First-principles data

CCoTm (#131) was studied in r2SCAN meta-GGA, where its Vzz(Co) equals -12.0 ×10²¹ V/m², its quadrupole asymmetry parameter for cobalt equals 0.10, its magnitude of CQ(Co) equals 122 MHz, its max. NQR freq. (Co) equals 26.1 MHz, its Vzz(C) equals -2.65 ×10²¹ V/m² and its quadrupole asymmetry parameter for carbon equals 0.06.
C₂₄H₃₂Br₆N₄Pb (#2) was studied in r2SCAN+rVV10, where its Vzz(Pb) equals 13.2 ×10²¹ V/m² and its quadrupole asymmetry parameter for lead equals 0.23.